formula, space group, case, method, result
ThMgSi, I4/mmm, -, r2SCAN, modulus of rigidity 56.6 GPa
PtIn2, "Fm-3m, cubic", -, r2SCAN, modulus of rigidity 31 GPa; Young's modulus E 86 GPa
YCo3C, "Pm-3m, cubic", -, r2SCAN, modulus of rigidity 74 GPa; Young's modulus E 192 GPa
PaSi2, "I41/amd, tetragonal", non-spin-polarized, r2SCAN, modulus of rigidity 68.7 GPa; Young's modulus E 177 GPa
TlSbSe2, "P21/c, monoclinic", -, r2SCAN, modulus of rigidity 10 GPa; Young's modulus E 25 GPa
ThPdSn, "F-43m, cubic", -, r2SCAN+rVV10, modulus of rigidity 46 GPa; Young's modulus E 121 GPa
TiPO3F3, "P-1, triclinic", -, r2SCAN+rVV10, modulus of rigidity 21 GPa; Young's modulus E 54 GPa
GdZrIr4, "F-43m, cubic", -, r2SCAN, modulus of rigidity 107 GPa; Young's modulus E 279 GPa
YPt2B, "P6222, hexagonal", -, PBE, modulus of rigidity 51.8 GPa; Young's modulus E 140 GPa
Os2TaIn, "Fm-3m, cubic", -, r2SCAN, modulus of rigidity 136 GPa; Young's modulus E 349 GPa
ZrCrSi, "Pnma, orthorhombic", -, r2SCAN, modulus of rigidity 89 GPa; Young's modulus E 216 GPa
RbNaBe2F6, "P21, monoclinic", -, r2SCAN, modulus of rigidity 12.8 GPa; Young's modulus E 32 GPa